crystal & case & method & remark & ΔE$_{rel}$ at q = +1, initial geometry q = 0 [eV] & S$_{HR}$ in charge state +1, from the geometry of charge state 0 & effective vibrational quantum ħΩ at charge +1 along the generalized coordinate Q between charge states +1 and 0 [meV] & ΔE$_{rel}$ at q = 0, initial geometry q = +1 [eV] & S$_{HR}$ in charge state 0, from the geometry of charge state +1 & effective vibrational quantum ħΩ at charge 0 along the generalized coordinate Q between charge states +1 and 0 [meV] \\
\hline
m-HfO$_2$ & Au-on-Hf substitution, net magnetization 0 μB (q = +1), 1 μB (q = 0), metastable geometry for q = 0 & HSE06 hybrid DFT & one charge is never the lowest (negative U); such values missed their lab check & 1.25 & 25 & 45 & 1.32 & 30 & 39 \\